{"compound": "Ba3Ge2Si2", "space_group": "Immm, #71", "system": "+2.25% biaxial strain in the (001) plane", "method": "mBEEF", "electronic DOS in a window of about ±0.2 eV centered on the Fermi energy [states/eV per atom]": 0.462}
{"compound": "AgAl5", "space_group": "P-3m1, #164", "method": "MS-PBEl", "electronic DOS in a window of about ±0.2 eV centered on the Fermi energy [states/eV per atom]": 0.402}
{"compound": "Hf2NbS3Te3", "space_group": "P3m1, #156", "system": "-1% biaxial strain in the (0001) plane", "method": "HSE06+D3(BJ)", "electronic DOS in a window of about ±0.2 eV centered on the Fermi energy [states/eV per atom]": 0.359}
{"compound": "TaB (tantalum monoboride)", "space_group": "Cmcm, #63", "system": "+1% biaxial strain in the (001) plane", "method": "WC", "electronic DOS in a window of about ±0.2 eV centered on the Fermi energy [states/eV per atom]": 0.219, "avg. Fermi velocity vF [10⁵ m/s]": 6.512}
{"compound": "Ag2AlNi3", "space_group": "C2/m, #12", "method": "DFT-LDA", "electronic DOS in a window of about ±0.2 eV centered on the Fermi energy [states/eV per atom]": 0.496}
{"compound": "PdSnU", "space_group": "P6/mmm, #191", "method": "LDA+SOC", "electronic DOS in a window of about ±0.2 eV centered on the Fermi energy [states/eV per atom]": 2.024}
{"compound": "As2Te5", "space_group": "C2/m, #12", "system": "+2% biaxial strain in the (100) plane, other dimensions held", "method": "r2SCAN+D3(BJ)", "electronic DOS in a window of about ±0.2 eV centered on the Fermi energy [states/eV per atom]": 0.115}
{"compound": "Lu5BiTe4", "space_group": "Immm", "system": "on the lattice of Lu5BiSe4", "method": "r2SCAN+SOC", "remark": "doubtful", "electronic DOS in a window of about ±0.2 eV centered on the Fermi energy [states/eV per atom]": 0.374}
{"compound": "BiPd2Te", "space_group": "P-6m2, #187", "method": "r2SCAN+SOC", "electronic DOS in a window of about ±0.2 eV centered on the Fermi energy [states/eV per atom]": 0.518, "avg. Fermi velocity vF [10⁵ m/s]": 5.468}
{"compound": "Al6TiW2", "space_group": "C222, #21", "method": "DFT-LDA", "electronic DOS in a window of about ±0.2 eV centered on the Fermi energy [states/eV per atom]": 0.797}
{"compound": "Se3Te3TiZr2", "space_group": "P3m1, #156", "method": "MGGAC", "electronic DOS in a window of about ±0.2 eV centered on the Fermi energy [states/eV per atom]": 0.196}
{"compound": "Al5Co2Ir2Pt", "space_group": "C2/m, #12", "method": "DFT-LDA", "electronic DOS in a window of about ±0.2 eV centered on the Fermi energy [states/eV per atom]": 0.324}
{"compound": "TaMoN2", "space_group": "P-6m2", "method": "DFT-LDA", "electronic DOS in a window of about ±0.2 eV centered on the Fermi energy [states/eV per atom]": 0.458, "avg. Fermi velocity vF [10⁵ m/s]": 4.788}
{"compound": "B2 rhodium aluminide", "system": "+1.5% biaxial strain in the (001) plane, other dimensions held", "method": "hybrid DFT (HSE06)", "electronic DOS in a window of about ±0.2 eV centered on the Fermi energy [states/eV per atom]": 0.182, "avg. Fermi velocity vF [10⁵ m/s]": 8.023}
{"compound": "AlLi2Pt", "space_group": "F-43m, #216", "method": "GW (G0W0@PBEsol)", "electronic DOS in a window of about ±0.2 eV centered on the Fermi energy [states/eV per atom]": 0.330, "avg. Fermi velocity vF [10⁵ m/s]": 8.841}
{"compound": "CoNb6", "space_group": "I4/mmm, #139", "method": "DFT (PBEsol)", "electronic DOS in a window of about ±0.2 eV centered on the Fermi energy [states/eV per atom]": 1.035}
{"compound": "Co6NiPt", "space_group": "C2/m, #12", "system": "+2.4% uniaxial strain along [100]", "method": "DFT (r2SCAN)", "electronic DOS in a window of about ±0.2 eV centered on the Fermi energy [states/eV per atom]": 0.808, "spin polarization near EF [%]": -67.05, "largest local spin magnetic moment μ_spin [μ_B]": 2.013}
{"compound": "Ni4Pd3", "space_group": "I4/mmm, #139", "system": "on the lattice of Ni4Ag3", "method": "DFT-LDA", "electronic DOS in a window of about ±0.2 eV centered on the Fermi energy [states/eV per atom]": 1.729, "spin polarization near EF [%]": -70.40, "largest local spin magnetic moment μ_spin [μ_B]": 0.720}
{"compound": "CoCuNbNi", "space_group": "Pmmm, #47", "method": "DFT (PBEsol)", "electronic DOS in a window of about ±0.2 eV centered on the Fermi energy [states/eV per atom]": 1.272, "avg. Fermi velocity vF [10⁵ m/s]": 2.115, "Hill shear modulus [GPa]": 54.02, "E_Hill [GPa]": 149.8, "VRH Poisson's ratio": 0.386, "longitudinal acoustic velocity (polycrystalline average) [km/s]": 5.580}
{"compound": "RuRh2Al3", "space_group": "P-3m1", "system": "on the lattice of RuNi2Al3", "method": "DFT (r2SCAN)", "electronic DOS in a window of about ±0.2 eV centered on the Fermi energy [states/eV per atom]": 0.169}
{"compound": "C2FeY2", "space_group": "C2/m, #12", "system": "+1.5% biaxial strain in the (001) plane", "method": "DFT (PBEsol)", "electronic DOS in a window of about ±0.2 eV centered on the Fermi energy [states/eV per atom]": 0.608, "spin polarization near EF [%]": 10.44, "largest local spin magnetic moment μ_spin [μ_B]": 0.697, "strain energy [meV/atom]": 5.126, "mean in-plane normal stress in the tension-positive convention [GPa]": 3.739}
{"compound": "Al3Cd2", "space_group": "P-3m1, #164", "method": "WC", "electronic DOS in a window of about ±0.2 eV centered on the Fermi energy [states/eV per atom]": 0.377}
{"compound": "NiO6Pb2Pt", "space_group": "R3, #146", "method": "DFT (r2SCAN)", "electronic DOS in a window of about ±0.2 eV centered on the Fermi energy [states/eV per atom]": 0.233, "spin polarization near EF [%]": -15.96, "largest local spin magnetic moment μ_spin [μ_B]": 1.617}
{"compound": "GePbSi", "space_group": "P-3m1, #164", "method": "mTASK", "remark": "doubtful", "electronic DOS in a window of about ±0.2 eV centered on the Fermi energy [states/eV per atom]": 0.427}